Computed values

r2SCAN+rVV10 shifted to the HSE06 gap gives triclinic C$_{10}$H$_{20}$O$_2$Si (P-1) a n(0) of 1.61, an electronic dielectric constant of 2.59, a refractive index at a wavelength of 589 nm of 1.62, a birefringence Δn at long wavelengths of 0.018, a birefringence at 589 nm of 0.019 and an Abbe's number of 67. r2SCAN+rVV10 shifted to the HSE06 gap gives Na2CeYTe4 (P2/m) a n(0) of 2.46, an electronic dielectric constant of 6.06, a refractive index at a wavelength of 589 nm of 2.66, a birefringence Δn at long wavelengths of 0.136, a birefringence at 589 nm of 0.204 and a photon energy hν at the 1 per micron onset of direct absorption of 2.99 eV. r2SCAN shifted to the HSE06 gap predicts that tetragonal NaHF$_2$ (I4/mcm) has a n(0) of 1.35, an electronic dielectric constant of 1.81, a refractive index at a wavelength of 589 nm of 1.35, a birefringence Δn at long wavelengths of 0.035, a birefringence at 589 nm of 0.035 and an Abbe's number of 130. Experimentally, NaHF2 (R-3m) has a refractive index of 1.331 (at 589 nm, greatest principal value). r2SCAN+rVV10 shifted to the HSE06 gap gives monoclinic (NH$_4$)$_2$Pd(C$_2$O$_4$)$_2$·2H$_2$O (P2$_1$/c) a n(0) of 1.65, an electronic dielectric constant of 2.74, a refractive index at a wavelength of 589 nm of 1.68, a birefringence Δn at long wavelengths of 0.340, a birefringence at 589 nm of 0.377 and an Abbe's number of 32. r2SCAN+rVV10 shifted to the HSE06 gap predicts that Na3LaS3 (R-3) has a n(0) of 2.03, an electronic dielectric constant of 4.11, a refractive index at a wavelength of 589 nm of 2.12, a birefringence Δn at long wavelengths of 0.023, a birefringence at 589 nm of 0.027 and an Abbe's number of 16. r2SCAN+U shifted to the HSE06 gap predicts that infinite-layer SrFeO$_2$ has a n(0) of 2.17, an electronic dielectric constant of 4.72, a refractive index at a wavelength of 589 nm of 2.41, a birefringence Δn at long wavelengths of 0.199, a birefringence at 589 nm of 0.587 and a photon energy hν at the 1 per micron onset of direct absorption of 2.17 eV. r2SCAN shifted to the HSE06 gap predicts that cubic Ba$_2$LaBiO$_6$ (Fm-3m) has a n(0) of 2.02, an electronic dielectric constant of 4.07, a refractive index at a wavelength of 589 nm of 2.07, an Abbe's number of 27, a photon energy hν at the 1 per micron onset of direct absorption of 4.52 eV and a computed offset of the absorption onset above the band gap of 0.71 eV. r2SCAN+U shifted to the HSE06 gap predicts that cubic Fr$_2$TlFeF$_6$ (Fm-3m) has a n(0) of 1.68, an electronic dielectric constant of 2.83, a refractive index at a wavelength of 589 nm of 1.71, an Abbe's number of 37, a photon energy hν at the 1 per micron onset of direct absorption of 4.98 eV and a computed offset of the absorption onset above the band gap of 0.89 eV. r2SCAN+rVV10 shifted to the HSE06 gap gives C28H28N4O2S2 (P-1) a n(0) of 1.87, an electronic dielectric constant of 3.50, a refractive index at a wavelength of 589 nm of 1.96, a birefringence Δn at long wavelengths of 0.460, a birefringence at 589 nm of 0.563 and an Abbe's number of 11. r2SCAN+U shifted to the HSE06 gap gives Cr4WF12 (I4/mmm) a n(0) of 1.53, an electronic dielectric constant of 2.33, a refractive index at a wavelength of 589 nm of 1.55, a birefringence Δn at long wavelengths of 0.018, a birefringence at 589 nm of 0.012 and a photon energy hν at the 1 per micron onset of direct absorption of 3.72 eV. r2SCAN shifted to the HSE06 gap + spin-orbit coupling predicts that Ag2PbMgCl6 (R3) has a n(0) of 1.94, an electronic dielectric constant of 3.76, a refractive index at a wavelength of 589 nm of 1.99, a birefringence Δn at long wavelengths of 0.029, a birefringence at 589 nm of 0.033 and an Abbe's number of 24. r2SCAN shifted to the HSE06 gap gives AsCsH2Zn2 (No. 63) a n(0) of 2.21, an electronic dielectric constant of 4.90, a refractive index at a wavelength of 589 nm of 2.34, a birefringence Δn at long wavelengths of 0.131, a birefringence at 589 nm of 0.165 and an Abbe's number of 12. r2SCAN shifted to the HSE06 gap predicts that monoclinic Eu(OH)Br (C2/m) has a n(0) of 1.81, an electronic dielectric constant of 3.28, a refractive index at a wavelength of 589 nm of 1.88, a birefringence Δn at long wavelengths of 0.010, a birefringence at 589 nm of 0.018 and a photon energy hν at the 1 per micron onset of direct absorption of 3.16 eV. r2SCAN+U shifted to the HSE06 gap gives monoclinic Fe$_2$Si$_2$O$_7$ (P2$_1$/c) a n(0) of 1.66, an electronic dielectric constant of 2.77, a refractive index at a wavelength of 589 nm of 1.70, a birefringence Δn at long wavelengths of 0.032, a birefringence at 589 nm of 0.039 and an Abbe's number of 24. r2SCAN+rVV10 shifted to the HSE06 gap gives monoclinic C$_7$H$_5$MgNO$_5$ (P2$_1$/c) a n(0) of 1.73, an electronic dielectric constant of 2.98, a refractive index at a wavelength of 589 nm of 1.76, a birefringence Δn at long wavelengths of 0.268, a birefringence at 589 nm of 0.302 and an Abbe's number of 27. r2SCAN shifted to the HSE06 gap gives RbIrCdH6 (P312) a n(0) of 1.91, an electronic dielectric constant of 3.63, a refractive index at a wavelength of 589 nm of 1.96, a birefringence Δn at long wavelengths of 0.141, a birefringence at 589 nm of 0.165 and an Abbe's number of 26. r2SCAN+U+rVV10 shifted to the HSE06 gap predicts that triclinic TiBr$_3$ (P-1) has a n(0) of 2.08, an electronic dielectric constant of 4.34, a refractive index at a wavelength of 589 nm of 2.21, a birefringence Δn at long wavelengths of 0.170, a birefringence at 589 nm of 0.262 and a photon energy hν at the 1 per micron onset of direct absorption of 2.41 eV. r2SCAN shifted to the HSE06 gap gives monoclinic Ag$_2$SnF$_8$ (C2/m) a n(0) of 1.71, an electronic dielectric constant of 2.93, a refractive index at a wavelength of 589 nm of 1.82, a birefringence Δn at long wavelengths of 0.163, a birefringence at 589 nm of 0.187 and a photon energy hν at the 1 per micron onset of direct absorption of 2.71 eV. r2SCAN shifted to the HSE06 gap gives cubic PtIn$_6$Ga$_2$O$_8$ (Fm-3m) a n(0) of 2.48, an electronic dielectric constant of 6.14, a refractive index at a wavelength of 589 nm of 2.71, a photon energy hν at the 1 per micron onset of direct absorption of 1.64 eV, a computed offset of the absorption onset above the band gap of 0.06 eV and a photon energy hν at the 10 per micron onset of direct absorption of 2.79 eV. r2SCAN+rVV10 shifted to the HSE06 gap predicts that HgNp2Br6 (P-31m) has a n(0) of 1.87, an electronic dielectric constant of 3.50, a refractive index at a wavelength of 589 nm of 1.93, a birefringence Δn at long wavelengths of 0.041, a birefringence at 589 nm of 0.052 and an Abbe's number of 21. r2SCAN+rVV10 shifted to the HSE06 gap predicts that monoclinic BiIn$_2$GaS$_6$ (C2/c) has a n(0) of 2.64, an electronic dielectric constant of 6.97, a refractive index at a wavelength of 589 nm of 2.89, a birefringence Δn at long wavelengths of 0.106, a birefringence at 589 nm of 0.156 and a photon energy hν at the 1 per micron onset of direct absorption of 2.75 eV. r2SCAN+rVV10 shifted to the HSE06 gap predicts that orthorhombic ErTmAg$_2$Te$_4$ (Cmm2) has a n(0) of 3.08, an electronic dielectric constant of 9.51, a refractive index at a wavelength of 589 nm of 3.73, a birefringence Δn at long wavelengths of 0.088, a birefringence at 589 nm of 0.051 and a photon energy hν at the 1 per micron onset of direct absorption of 1.95 eV. r2SCAN+U+rVV10 shifted to the HSE06 gap predicts that triclinic CoC$_2$O$_4$·4H$_2$O (P-1) has a n(0) of 1.58, an electronic dielectric constant of 2.49, a refractive index at a wavelength of 589 nm of 1.60, a birefringence Δn at long wavelengths of 0.236, a birefringence at 589 nm of 0.257 and an Abbe's number of 42. r2SCAN shifted to the HSE06 gap predicts that orthorhombic Ag$_2$UW$_2$O$_{10}$ (Pnma) has a n(0) of 2.24, an electronic dielectric constant of 5.04, a refractive index at a wavelength of 589 nm of 2.35, a birefringence Δn at long wavelengths of 0.009, a birefringence at 589 nm of 0.029 and an Abbe's number of 13. r2SCAN shifted to the HSE06 gap gives Pb2TmSbO6 (C2/m) a n(0) of 2.25, an electronic dielectric constant of 5.08, a refractive index at a wavelength of 589 nm of 2.33, a birefringence Δn at long wavelengths of 0.012, a birefringence at 589 nm of 0.012 and an Abbe's number of 22. r2SCAN shifted to the HSE06 gap predicts that tetragonal Li$_2$Sc$_2$Pd$_2$PbSn (P-4m2) has a n(0) of 4.48, an electronic dielectric constant of 20.1, a refractive index at a wavelength of 589 nm of 4.54, a birefringence Δn at long wavelengths of 0.006, a birefringence at 589 nm of 0.002 and a photon energy hν at the 1 per micron onset of direct absorption of 1.08 eV. r2SCAN+rVV10 shifted to the HSE06 gap gives rhombohedral RbGaI$_2$ (R-3m) a n(0) of 2.08, an electronic dielectric constant of 4.32, a refractive index at a wavelength of 589 nm of 2.18, a birefringence Δn at long wavelengths of 0.047, a birefringence at 589 nm of 0.060 and an Abbe's number of 14. r2SCAN+rVV10 shifted to the HSE06 gap gives orthorhombic K$_2$PdPo$_2$ (Immm) a n(0) of 2.97, an electronic dielectric constant of 8.83, a refractive index at a wavelength of 589 nm of 2.72, a birefringence Δn at long wavelengths of 1.299, a birefringence at 589 nm of 1.030 and a photon energy hν at the 1 per micron onset of direct absorption of 1.66 eV. r2SCAN shifted to the HSE06 gap predicts that monoclinic Na$_3$Er$_2$PuS$_6$ (C2/m) has a n(0) of 2.14, an electronic dielectric constant of 4.56, a refractive index at a wavelength of 589 nm of 2.21, a birefringence Δn at long wavelengths of 0.141, a birefringence at 589 nm of 0.173 and a photon energy hν at the 1 per micron onset of direct absorption of 3.01 eV. r2SCAN shifted to the HSE06 gap gives triclinic RbLiN$_2$H$_4$S$_2$O$_6$ (P-1) a n(0) of 1.54, an electronic dielectric constant of 2.37, a refractive index at a wavelength of 589 nm of 1.55, a birefringence Δn at long wavelengths of 0.022, a birefringence at 589 nm of 0.022 and an Abbe's number of 80. r2SCAN+rVV10 shifted to the HSE06 gap predicts that CaCO3·H2O (P31) has a n(0) of 1.60, an electronic dielectric constant of 2.57, a refractive index at a wavelength of 589 nm of 1.62, a birefringence Δn at long wavelengths of 0.045, a birefringence at 589 nm of 0.047 and an Abbe's number of 71. r2SCAN+rVV10 shifted to the HSE06 gap predicts that monoclinic Na$_2$(NH$_3$)$_8$P$_3$H$_3$ (P2$_1$/m) has a n(0) of 1.75, an electronic dielectric constant of 3.05, a refractive index at a wavelength of 589 nm of 1.81, a birefringence Δn at long wavelengths of 0.170, a birefringence at 589 nm of 0.226 and an Abbe's number of 16.